Simulation summary

Within DFT (LDA), Ba2GeTe4 (P21/m) (remark: doubtful: it includes the strain energy of another functional's geometry) is found to have an energy of formation of -1.0 eV/atom.
tetragonal Ni$_5$ZrAs (P4/mmm) was studied in PET-OMat-S (machine-learned potential), where its bulk modulus equals 162 GPa.
Within PET-OMat-S (machine-learned potential), orthorhombic PbSn$_4$S$_2$Se$_3$ (Imm2) (at 2 GPa) is found to have a volume of 26 Å³/atom.
rhombohedral Mo$_4$Nb$_3$ (R-3m) was studied in DFT-r2SCAN, where its density of states within about 0.2 eV of the Fermi level equals 0.489 states/eV per atom.
Within DFT-r2SCAN, rhombohedral SbScF$_6$ (R-3) is found to have a mean electron mass of 1.08 m_e.
Within evGW@r2SCAN, tetragonal Al$_2$GaAs$_2$Sb (I-4m2) (uniaxial strain ε = +1.5% along [100]) is found to have a computed smallest direct gap of 1.974 eV.
Sn2Zn2SSe3 (R3m) was studied in HISS+SOC, where its computed smallest direct gap equals 1.598 eV and its hole mass (harmonic mean over directions) equals 0.653 m_e.
rhombohedral cadmium cyanamide (CdCN$_2$) (R-3m) was studied in PET-OMAD-S (machine-learned potential), where its mean lattice thermal conductivity at 300 K equals 4.868 W/(m K), its lattice thermal conductivity across the c axis at 300 K equals 4.665 W/(m K), its lattice thermal conductivity along the c axis at 300 K equals 5.274 W/(m K) and its mean lattice thermal conductivity at 300 K with a single isotope of each element equals 4.900 W/(m K).
Within DFT-PBEsol, Ti4CuInN2 (P-6m2) is found to have a density of states within about 0.2 eV of the Fermi level of 0.644 states/eV per atom, a shear modulus (Hill average) of 65.99 GPa, a Young's modulus (Hill average) of 173.9 GPa, an elastic constant C11 of 290.2 GPa, an elastic constant C12 of 90.25 GPa and an elastic constant C13 of 100.6 GPa.
Within DFT-PBEsol, hexagonal Al$_3$PdAg$_2$Zr$_3$ (P-62m) is found to have a density of 6.955 g/cm³, a mean distance to the nearest neighbour of 2.666 Å, a lattice constant a of 6.737 Å, a lattice constant c of 4.111 Å and a mean distance from the Ag site to its 9 nearest neighbours of 2.796 Å.
orthorhombic GaRhS (Pmn2$_1$) was studied in DFT-PBEsol, where its volume equals 16 Å³/atom.
rhombohedral GaBiF$_6$ (R-3) ((11-20) in-plane biaxial strain of +1%) was studied in DFT-HSE06, where its computed smallest direct gap equals 6.692 eV, its energy relative to the unstrained cell equals 0.424 meV/atom and its mean in-plane stress, positive in tension equals 0.439 GPa.